Simulation summary

1. a-SiN1.333, Ge atom occupying a Si site, mean across sites: HSE06 hybrid DFT (remark: this method missed its lab check in oxides; a learned potential made the glass; only 3 of 6 sites gave a value) vertical level above valence band (charge +1 to 0) 1.18 eV, vertical level below conduction band (charge +1 to 0) 2.98 eV
2. a-HfO2, N interstitial, mean across sites: HSE06 hybrid DFT (remark: this method missed its lab check; a learned potential made the glass) vertical level above valence band (charge 0 to +1) 0.65 eV, vertical level below conduction band (charge 0 to +1) 4.97 eV, vertical level above valence band (charge 0 to -1) 4.30 eV, vertical level below conduction band (charge 0 to -1) 1.32 eV, vertical level above valence band (charge -1 to 0) 0.69 eV, vertical level below conduction band (charge -1 to 0) 4.92 eV
3. amorphous Si2N2O, interstitial Ag, mean over sites: HSE06 hybrid DFT (remark: this method missed its lab check in oxides; a learned potential made the glass; only 3 of 6 sites gave a value) vertical level above valence band (charge +1 to 0) 3.73 eV, vertical level below conduction band (charge +1 to 0) 0.79 eV
4. amorphous AlN, Ti on Al's site, mean over sites: HSE06 hybrid DFT (remark: this method missed its lab check in oxides; a learned potential made the glass; only 1 of 6 sites gave a value) vertical level above valence band (charge 0 to -1) 3.75 eV, vertical level below conduction band (charge 0 to -1) -0.28 eV